LDA predicts that SnGe2Si3N8 in No. 166 has a calculated direct gap Eg,dir of 2.087 eV.
LDA gives orthorhombic antimony trisulfide a calculated direct gap Eg,dir of 1.065 eV. In experiments on it, the smallest direct gap is 1.72 eV (single crystal, optical absorption).
LDA predicts that bismuthinite (bismuth sulfide) (uniaxial strain ∥ [001]: -0.8%) has a calculated direct gap Eg,dir of 1.125 eV. In experiments on Bi2S3 (Pnma), the smallest direct gap is 1.7 eV (electrodeposited film).
HSE06 predicts that Al5NP4 in I-4 has a calculated direct gap Eg,dir of 2.235 eV.